Q: What does r2SCAN give for the (10-10) surface plane of hexagonal Ca<sub>3</sub>IrIn<sub>3</sub>Ge<sub>2</sub> (calcium iridium indium germanide) (P-62m, No. 189) (12.6 Å thick layer)?
A: The vacuum work function is 3.15 eV.

Q: What does HSE06 give for a neutral As-on-Sb antisite in B4PAs2Sb (Pmm2) (32-atom cell)?
A: The computed largest gap near E<sub>F</sub> is 1.382 eV and the computed energy separation between the highest filled and lowest empty states is 1.382 eV.

Task: estimate the HSE06 result for Zr substituting for Nb in NbMoRuC (P-6m2) (1 in 8).
Answer: density of states within about 0.4 eV of the Fermi energy 0.467 states/eV per atom

Q: What does HLE16 give for the (010) surface plane of monoclinic CsCl<sub>2</sub> (cesium chloride) (C2/m, No. 12) (7.1 Å thick layer)?
A: The VBM depth below vacuum is 6.51 eV.

Q: What does r2SCAN+D3(BJ) give for the point defect Te<sub>P</sub> (6-fold site) in hexagonal Mo<sub>2</sub>P<sub>3</sub> (molybdenum phosphide) (P-6m2, No. 187) (on 1 of 21 sublattice sites)?
A: The substitutional energy is 3.38 eV.

Q: What does r2SCAN give for the (110) surface of Mn3Co5Ni2 (P4/mmm) (5.2 Å film) (remark: not the ground state)?
A: The net magnetization is 2.25 μB per atom.

Task: estimate the BEEF-vdW result for a neutral H vacancy in Ti3SnH (Pm-3m) (35-atom cell).
Answer: density of states within about 0.4 eV of the Fermi energy 1.105 states/eV per atom

Q: What does PET-OMat-S (machine-learned potential) give for orthorhombic BaMg<sub>2</sub>Ga<sub>6</sub> intermetallic (Immm, No. 71)?
A: The B<sub>0</sub> is 43 GPa.

Task: estimate the SevenNet-l3i5 (machine-learned potential) result for the point defect P<sub>Se</sub> in tetragonal Ba<sub>3</sub>In<sub>2</sub>O<sub>5</sub>Se (P4/mmm, No. 123) (on 1 of 4 sublattice sites).
Answer: substitutional energy 2.56 eV

Q: What does rev-vdW-DF2 give for the (100) surface plane of tetragonal HfIr<sub>2</sub>In intermetallic (I4/mmm, No. 139) (8.6 Å thick layer) (remark: doubtful: it includes the strain energy of another functional's geometry)?
A: The E<sub>surf</sub> is 2.18 J/m^2.

Task: estimate the r2SCAN result for the point defect Cu<sub>Ni</sub> (site 1 of 2) in orthorhombic dinickel silicide (on 1 of 16 sublattice sites).
Answer: density of states within about 0.4 eV of the Fermi energy 0.396 states/eV per atom

Q: What does r2SCAN+rVV10 give for a neutral Fe interstitial in SiO2 (P1) (48-atom cell, O-rich)?
A: The formation energy is 4.43 eV.